crystal, space group, system, method, result
α-ThSi2, -, "(110) slab, film thickness 4.3 Å", r2SCAN, average nearest-neighbor distance ⟨dNN⟩ 2.622 Å; separation of the film's two opposite outermost atomic planes 3.057 Å; closest atom–atom distance 2.360 Å
ZnCdMgO3, P3m1, "(11-20) slab, film thickness 5.0 Å", HSE06@PBE, valence band maximum below the vacuum level 6.86 eV
NiRe3, P63/mmc, "(0001) slab, film thickness 8.7 Å", optB88-vdW, work function 5.26 eV
ordered In0.5Ga0.5P0.5As0.5, R3m, "(11-20) slab, film thickness 8.3 Å", revPBE, valence band maximum below the vacuum level 5.07 eV
CoMnP, Pnma, "(010) slab, film thickness 5.2 Å", PBE, average DOS within approximately ±0.2 eV of the Fermi level 0.647 states/eV per atom; spin polarization near EF -9.48 %; maximum local spin moment 3.147 Bohr magnetons
VTiO4, Cmmm, -, RPBE, average DOS within approximately ±0.4 eV of the Fermi level 0.423 states/eV per atom; spin polarization near EF 97.14 %; maximum local spin moment 0.959 Bohr magnetons
RuNiGe2, Pmn21, "(010) surface, 16.8 Å film", MS2, work function 4.51 eV
RhO2, P42/mnm, "(100) slab, film thickness 8.9 Å", PBEsol, average DOS within approximately ±0.2 eV of the Fermi level 0.865 states/eV per atom
ordered SrClBr0.5I0.5, R3m, "(11-20) slab, film thickness 9.6 Å", revPBE+D3, electron affinity χ 2.20 eV
MoTaN2, P63/mmc, -, PBE, E_form -0.77 eV atom⁻¹
fluorite-type CoSi2, Fm-3m, "(111) slab, film thickness 18.6 Å", WC, average DOS within approximately ±0.2 eV of the Fermi level 0.489 states/eV per atom
Cu2ThH2, P6/mmm, "neutral vacancy on the Cu sublattice, 30 atoms per supercell, pure elements as reference", PBEsol, formation enthalpy 0.81 eV
ordered PbZr0.5Ti0.5O3, Pmm2, -, PBE, a-axis length 4.034 Å; b lattice parameter 7.987 Å; calculated density 7.520 g/cm3; average nearest-neighbor distance ⟨dNN⟩ 2.044 Å; mean interatomic distance between lead and its 8 nearest neighbouring atoms 2.719 Å
GeSSe, P3m1, "two-dimensional (2D) nanosheet, thickness of 3 layers", PBE+D3(BJ), cleavage energy Ecl 0.39 J m⁻²
BiSbTe3, -, sheet, PBE, valence band maximum below the vacuum level 5.20 eV
Ga2CuSiN4, P-6m2, "(11-20) slab, film thickness 6.4 Å", PBE, work function 5.36 eV